Calculated properties

* cubic Y2O3 (Ia-3), interstitial Ti, with the pure elements as reservoirs: r2SCAN with HSE06 band edges (remark: a lower state may be missing; an unsure finite-size correction; not checked against measurements) defect formation energy at mid-gap 0.35 eV, stable charge state q at midgap EF 3 e
* gallium–rubidium neutral-atom pair in isolation, lowest electronic state found, relative to the separate atoms: scalar-relativistic Hartree-Fock (remark: not checked against measurements) V(r = 2 Å) 4.916 eV, V(r = 2.2 Å) 2.755 eV, V(r = 2.4 Å) 1.502 eV, V(r = 2.6 Å) 0.788 eV, V(r = 2.8 Å) 0.409 eV
* ZnEt2 adsorbed on bare Cu2O(111), coverage 0.81 per nm², reacted: split into ZnC2H5 (on Cu and O) and C2H5O (with O from the surface, unbound), 1 Zn-C bond opened: RPBE-D3//r2SCAN+rVV10 (remark: not checked against measurements; other products may be lower) reactive adsorption energy E_ads vs. gas-phase adsorbate (more negative = stronger binding) -2.66 eV
* Si2 on Ni/Si-terminated NiSi(111): rev-vdW-DF2 (remark: this method missed its lab check; an adsorbate's atoms are at most weakly bonded to each other) energy of formation from SiH4(g) and H2(g) -0.87 eV